| formula | symmetry | system | method | remark | result |
|---|---|---|---|---|---|
| Cu | Fm-3m | In solute atom at the (111) surface, unreconstructed stepped (557) surface with 12.4 Å wide terraces and close-packed A-type steps ({100}-type microfacets), one In every 7.6 Å along the step direction | RPBE on rescaled PBEsol geometries | not checked against measurements; sensitive to the k-mesh | step binding energy (most stable step site vs. most stable terrace site, positive if the step is favored) 0.10 eV; change in step energy per unit length on moving In from the terrace to the step -13 meV/Å; dilute-limit Boltzmann estimate of log10(best step site occupancy/best terrace site occupancy) at 25 °C 1.8; dilute-limit Boltzmann estimate of log10(best step site occupancy/best terrace site occupancy) at 200 °C 1.1; dilute-limit Boltzmann estimate of log10(best step site occupancy/best terrace site occupancy) at 400 °C 0.8 |
| Ru | P63/mmc | F adatom on the (0001) surface, close-packed B step with a triangular microfacet, on unreconstructed stepped (01-19) with terraces averaging 10.5 Å wide between alternating A- and B-type steps, one F every 8.1 Å along the step | r2SCAN+rVV10 on rescaled PBEsol geometries | not checked against measurements | step binding energy (most stable step site vs. most stable terrace site, positive if the step is favored) 0.43 eV; change in step energy per unit length on moving F from the terrace to the step -53 meV/Å; dilute-limit Boltzmann estimate of log10(best step site occupancy/best terrace site occupancy) at 25 °C 7.2; dilute-limit Boltzmann estimate of log10(best step site occupancy/best terrace site occupancy) at 200 °C 4.6; dilute-limit Boltzmann estimate of log10(best step site occupancy/best terrace site occupancy) at 400 °C 3.2 |
| Mo | Im-3m | solute Si on the (110) surface, unreconstructed, with the step along [1-11], on the vicinal (5 4 -1) surface with terraces 11.5 Å wide, one Si per 8.1 Å of step | DFT-PBEsol | not checked against measurements | step binding energy (most stable step site vs. most stable terrace site, positive if the step is favored) 0.24 eV; change in step energy per unit length on moving Si from the terrace to the step -30 meV/Å; dilute-limit Boltzmann estimate of log10(best step site occupancy/best terrace site occupancy) at 25 °C 4.1; dilute-limit Boltzmann estimate of log10(best step site occupancy/best terrace site occupancy) at 200 °C 2.6; dilute-limit Boltzmann estimate of log10(best step site occupancy/best terrace site occupancy) at 400 °C 1.8 |